Ir2CuAl (Fm-3m) | HSE06 | N(E) within ~0.2 eV of EF 0.509 states/eV per atom | Fermi velocity averaged over the Fermi surface 7.103 10⁵ m/s | GH 119.4 GPa | VRH Young's modulus 309.1 GPa | C11 363.4 GPa | C12 194.4 GPa
Pt2AgGa2 (P-3m1) | r2SCAN | N(E) within ~0.2 eV of EF 0.323 states/eV per atom
Nb2AsP (Imm2) | r2SCAN | N(E) within ~0.2 eV of EF 0.159 states/eV per atom | Fermi velocity averaged over the Fermi surface 3.423 10⁵ m/s | directionally averaged bare plasma frequency 1.628 eV | ⟨ρλ⟩ (orientational average) 87.92 10⁻¹⁶ Ω m²
Zr2CdZn6 (P6/mmm) | rev-vdW-DF2 | N(E) within ~0.2 eV of EF 0.508 states/eV per atom
Nb6MoZn (I4/mmm) | HSE06 | N(E) within ~0.2 eV of EF 0.874 states/eV per atom
NiAs-type AuSn, +1% uniaxial strain along [11-20], other dimensions held | SOGGA | N(E) within ~0.2 eV of EF 0.320 states/eV per atom | Fermi velocity averaged over the Fermi surface 11.31 10⁵ m/s | ΔE vs. the undeformed cell 0.674 meV/atom | uniaxial stress (tension positive) 1.100 GPa
Ti3CoRh2 (P4/mmm) | r2SCAN (remark: doubtful) | N(E) within ~0.2 eV of EF 0.757 states/eV per atom | spin polarisation of the electronic states near the Fermi level -0.27 % | largest on-site spin moment 1.467 μ_B
TiCu2Ge (P4/mmm) | OFR2 | N(E) within ~0.2 eV of EF 0.601 states/eV per atom | Fermi velocity averaged over the Fermi surface 3.543 10⁵ m/s
ScHf2Cu3 (P4/mmm) | PBEsol | N(E) within ~0.2 eV of EF 1.193 states/eV per atom | GH 33.47 GPa | VRH Young's modulus 91.97 GPa | C11 140.4 GPa | C12 114.3 GPa | C13 106.8 GPa
CuAuSn (F-43m) | r²SCAN-L | N(E) within ~0.2 eV of EF 0.352 states/eV per atom | Fermi velocity averaged over the Fermi surface 11.73 10⁵ m/s
ZnPt2In (Pmm2), -0.5% biaxial strain in the (010) plane | HSE06 | N(E) within ~0.2 eV of EF 0.221 states/eV per atom | Fermi velocity averaged over the Fermi surface 12.98 10⁵ m/s | ΔE vs. the undeformed cell 0.738 meV/atom | avg. in-plane stress (+ = tension) -1.434 GPa
BaCrF6 (R-3m), -1% biaxial strain in the (0001) plane | r²SCAN+rVV10 (remark: doubtful: the run may have ended in a false, metastable or unconverged electronic or spin state) | N(E) within ~0.2 eV of EF 0.623 states/eV per atom | spin polarisation of the electronic states near the Fermi level 100 %
TaAgCu4 (F-43m) | r²SCAN-L | N(E) within ~0.2 eV of EF 0.304 states/eV per atom
Cs2ZnF5 (P4/mmm), +1% biaxial strain in the (001) plane | HSE06 (remark: doubtful: the average over energy may be far from the value at the Fermi level itself, and can even change the other way) | N(E) within ~0.2 eV of EF 0.699 states/eV per atom
MgAu2Sn (Pm) | optB86b-vdW | N(E) within ~0.2 eV of EF 0.336 states/eV per atom | Fermi velocity averaged over the Fermi surface 8.569 10⁵ m/s
CuZnIn (F-43m), on the lattice of PtZnIn | SG4 | N(E) within ~0.2 eV of EF 0.350 states/eV per atom | Fermi velocity averaged over the Fermi surface 12.27 10⁵ m/s
Ta2WCu (Fm-3m) | r²SCAN+SOC | N(E) within ~0.2 eV of EF 0.795 states/eV per atom
Sc3CoAl3Ge2 (P-62m), +0.5% biaxial strain in the (10-10) plane | r2SCAN | N(E) within ~0.2 eV of EF 0.296 states/eV per atom | ΔE vs. the undeformed cell 0.647 meV/atom | avg. in-plane stress (+ = tension) 1.198 GPa
LaPt2GaGe (I4mm) | LDA | N(E) within ~0.2 eV of EF 0.770 states/eV per atom
Zr2GaSb3 (P-4m2), +3.6% shear strain between [100] and [001] | PBEsol | N(E) within ~0.2 eV of EF 0.369 states/eV per atom | ΔE vs. the undeformed cell 5.589 meV/atom | shear stress 2.253 GPa
SrAg5 (P6/mmm) | HSE06 | N(E) within ~0.2 eV of EF 0.382 states/eV per atom
AlSnS2 (R-3m) | optB88-vdW | N(E) within ~0.2 eV of EF 0.178 states/eV per atom | Fermi velocity averaged over the Fermi surface 8.494 10⁵ m/s
TaIrPdNi (I-4m2) | r²SCAN+rVV10 | N(E) within ~0.2 eV of EF 0.639 states/eV per atom | Fermi velocity averaged over the Fermi surface 3.418 10⁵ m/s
FeSi-type PtAl | r²SCAN-L | N(E) within ~0.2 eV of EF 0.234 states/eV per atom